DFT results

Compound & Symmetry & Theory & Result & experimental value \\
\hline
monoclinic V$_{10}$AgAu & C2/m, No. 12 & MACE-MPA-0 (machine-learned potential) & G$_H$ 52.91 GPa; modulus of elasticity (Hill average) 142.4 GPa; Poisson's ratio (Voigt–Reuss–Hill average) 0.346; polycrystalline longitudinal elastic wave velocity v$_l$ 5.300 km s⁻¹; polycrystalline shear wave velocity 2.575 km s⁻¹; Debye temperature from elastic constants 356.4 K & - \\
monoclinic ordered In$_{0.75}$Al$_{0.25}$Bi & Pm, No. 6 & MACE-MPA-0 (machine-learned potential) & G$_H$ 11.75 GPa; modulus of elasticity (Hill average) 31.60 GPa; Poisson's ratio (Voigt–Reuss–Hill average) 0.345; polycrystalline longitudinal elastic wave velocity v$_l$ 2.738 km s⁻¹; polycrystalline shear wave velocity 1.331 km s⁻¹; Debye temperature from elastic constants 132.7 K & - \\
tetragonal BaZnSi$_3$ & I4mm, No. 107 & MACE-MPA-0 (machine-learned potential) & G$_H$ 23.30 GPa; modulus of elasticity (Hill average) 61.74 GPa; c$_{11}$ 83.67 GPa; c$_{12}$ 45.42 GPa; c$_{13}$ 43.35 GPa; c$_{33}$ 98.57 GPa & - \\
rhombohedral Na$_2$MnSnI$_6$ & R3, No. 146 & PET-OMat-S (machine-learned potential) & G$_H$ 6.93 GPa; modulus of elasticity (Hill average) 18.43 GPa; c$_{11}$ 26.60 GPa; c$_{12}$ 12.88 GPa; c$_{13}$ 13.71 GPa; c$_{33}$ 27.54 GPa & - \\
HfPdNiAl & P63mc & MACE-MPA-0 (machine-learned potential) & G$_H$ 56.95 GPa; modulus of elasticity (Hill average) 152.2 GPa; c$_{11}$ 219.9 GPa; c$_{12}$ 112.8 GPa; c$_{13}$ 110.5 GPa; c$_{33}$ 297.2 GPa & - \\
monoclinic BaAsH & P2$_1$/m, No. 11 & PBEsol+SOC & G$_H$ 17.96 GPa; modulus of elasticity (Hill average) 45.48 GPa; Poisson's ratio (Voigt–Reuss–Hill average) 0.266; polycrystalline longitudinal elastic wave velocity v$_l$ 3.458 km s⁻¹; polycrystalline shear wave velocity 1.952 km s⁻¹ & - \\
orthorhombic AuAlSe$_2$ & Pccm, No. 49 & rVV10 & G$_H$ 13.68 GPa; modulus of elasticity (Hill average) 34.72 GPa; maximum phonon frequency at Γ (simulation cell) 408.7 cm⁻¹; Poisson's ratio (Voigt–Reuss–Hill average) 0.269 & - \\
Cs4K2Rb2Se3S & Fmm2 & PET-MAD-S 1.6+D3(BJ) (machine-learned potential) & G$_H$ 4.90 GPa; modulus of elasticity (Hill average) 13.30 GPa; maximum phonon frequency at Γ (simulation cell) 155.1 cm⁻¹; mixing energy relative to Cs$_2$KRbS$_2$ and Cs$_2$KRbSe$_2$ in the P-4m2 structure 2.033 meV/atom; Poisson's ratio (Voigt–Reuss–Hill average) 0.358; polycrystalline longitudinal elastic wave velocity v$_l$ 2.575 km s⁻¹ & - \\
cubic HfScZn$_2$ & Fm-3m, No. 225 & PET-OMAD-S (machine-learned potential) & G$_H$ 45.38 GPa; modulus of elasticity (Hill average) 117.7 GPa; c$_{11}$ 125.2 GPa; c$_{12}$ 81.90 GPa; c$_{44}$ 74.15 GPa; Poisson's ratio (Voigt–Reuss–Hill average) 0.296 & - \\
tetragonal HfPt$_8$ & I4/mmm, No. 139 & SevenNet-0 (machine-learned potential) & G$_H$ 31.64 GPa; modulus of elasticity (Hill average) 90.68 GPa; c$_{11}$ 254.9 GPa; c$_{12}$ 212.1 GPa; c$_{13}$ 207.4 GPa; c$_{33}$ 272.4 GPa & - \\
orthorhombic Ga$_3$AlN$_3$Sb & Amm2, No. 38 & MACE-MPA-0 (machine-learned potential) & G$_H$ 34.30 GPa; modulus of elasticity (Hill average) 90.51 GPa; Poisson's ratio (Voigt–Reuss–Hill average) 0.319; polycrystalline longitudinal elastic wave velocity v$_l$ 4.808 km s⁻¹; polycrystalline shear wave velocity 2.478 km s⁻¹; Debye temperature from elastic constants 336.0 K & - \\
tetragonal Rb$_2$MgCl$_2$Br$_2$ & I4/mmm, No. 139 & MACE-MPA-0 (machine-learned potential) & G$_H$ 8.71 GPa; modulus of elasticity (Hill average) 22.52 GPa; c$_{11}$ 35.20 GPa; c$_{12}$ 12.13 GPa; c$_{13}$ 10.17 GPa; c$_{33}$ 28.79 GPa & - \\
rhombohedral RbBrCl$_2$ & R-3m, No. 166 & PET-MAD-S 1.6 (machine-learned potential) & G$_H$ 6.40 GPa; modulus of elasticity (Hill average) 16.56 GPa; c$_{11}$ 22.67 GPa; c$_{12}$ 10.88 GPa; c$_{13}$ 4.88 GPa; c$_{33}$ 34.01 GPa & - \\
cubic VZn$_7$ & Fm-3m, No. 225 & PET-OMat-S (machine-learned potential) & G$_H$ 31.56 GPa; modulus of elasticity (Hill average) 83.61 GPa; c$_{11}$ 99.95 GPa; c$_{12}$ 69.31 GPa; c$_{44}$ 50.99 GPa; Poisson's ratio (Voigt–Reuss–Hill average) 0.325 & - \\
monoclinic SrGeSb$_2$O$_8$ & C2/m, No. 12 & MACE-MPA-0 (machine-learned potential) & G$_H$ 31.40 GPa; modulus of elasticity (Hill average) 77.75 GPa; Poisson's ratio (Voigt–Reuss–Hill average) 0.238; polycrystalline longitudinal elastic wave velocity v$_l$ 4.329 km s⁻¹; polycrystalline shear wave velocity 2.538 km s⁻¹; Debye temperature from elastic constants 338.9 K & - \\
tetragonal Hf$_4$PtZn & P4/mmm, No. 123 & PET-MAD-S 1.6 (machine-learned potential) & G$_H$ 45.36 GPa; modulus of elasticity (Hill average) 120.8 GPa; c$_{11}$ 170.6 GPa; c$_{12}$ 84.93 GPa; c$_{13}$ 108.5 GPa; c$_{33}$ 135.3 GPa & - \\
orthorhombic HfTi$_2$Au$_2$NiAl$_3$ & Amm2, No. 38 & MACE-MPA-0 (machine-learned potential) & G$_H$ 43.29 GPa; modulus of elasticity (Hill average) 117.3 GPa; Poisson's ratio (Voigt–Reuss–Hill average) 0.355; polycrystalline longitudinal elastic wave velocity v$_l$ 4.625 km s⁻¹; polycrystalline shear wave velocity 2.193 km s⁻¹; Debye temperature from elastic constants 288.2 K & - \\
tetragonal Pb$_3$SnSeTe$_3$ & P4/mmm, No. 123 & GFN1-xTB (tight binding) & G$_H$ 50.95 GPa; modulus of elasticity (Hill average) 130.3 GPa; c$_{11}$ 171.5 GPa; c$_{12}$ 141.2 GPa; c$_{13}$ -14.60 GPa; c$_{33}$ 317.9 GPa & - \\
CsRbNa2Cd2O4 & Cm & MACE-MPA-0 (machine-learned potential) & G$_H$ 10.93 GPa; modulus of elasticity (Hill average) 29.90 GPa; maximum phonon frequency at Γ (simulation cell) 445.3 cm⁻¹; Poisson's ratio (Voigt–Reuss–Hill average) 0.368; polycrystalline longitudinal elastic wave velocity v$_l$ 3.393 km s⁻¹; polycrystalline shear wave velocity 1.550 km s⁻¹ & - \\
tetragonal Sr$_3$Sc$_2$O$_5$Se & P4/mmm, No. 123 & PBEsol & G$_H$ 40.68 GPa; modulus of elasticity (Hill average) 106.1 GPa; c$_{11}$ 177.5 GPa; c$_{12}$ 101.6 GPa; c$_{13}$ 48.44 GPa & - \\
tetragonal AgCu$_2$Ti & I-4m2, No. 119 & PET-OMat-S (machine-learned potential) & G$_H$ 31.46 GPa; modulus of elasticity (Hill average) 87.09 GPa; c$_{11}$ 139.6 GPa; c$_{12}$ 125.5 GPa; c$_{13}$ 112.9 GPa; c$_{33}$ 147.4 GPa & - \\
orthorhombic AgCuSb$_2$ & Amm2, No. 38 & PET-OMat-S (machine-learned potential) & G$_H$ 14.74 GPa; modulus of elasticity (Hill average) 40.66 GPa; Poisson's ratio (Voigt–Reuss–Hill average) 0.379; polycrystalline longitudinal elastic wave velocity v$_l$ 3.259 km s⁻¹; polycrystalline shear wave velocity 1.437 km s⁻¹; Debye temperature from elastic constants 167.1 K & - \\
MgGeO3 & C2/m & PET-MAD-S 1.6 (machine-learned potential) & G$_H$ 75.55 GPa; modulus of elasticity (Hill average) 189.6 GPa; Poisson's ratio (Voigt–Reuss–Hill average) 0.255; polycrystalline longitudinal elastic wave velocity v$_l$ 7.188 km s⁻¹; polycrystalline shear wave velocity 4.122 km s⁻¹; Debye temperature from elastic constants 616.2 K & MgGeO3 (ilmenite structure, R-3): longitudinal speed of sound 7.97 km/s (polycrystal), transverse speed of sound 4.21 km/s (polycrystal) \\
hexagonal NbMo$_2$AlC$_2$ & P6$_3$/mmc, No. 194 & SevenNet-0 (machine-learned potential) & G$_H$ 60.76 GPa; modulus of elasticity (Hill average) 164.5 GPa; c$_{11}$ 274.3 GPa; c$_{12}$ 139.4 GPa; c$_{13}$ 153.2 GPa; c$_{33}$ 246.6 GPa & - \\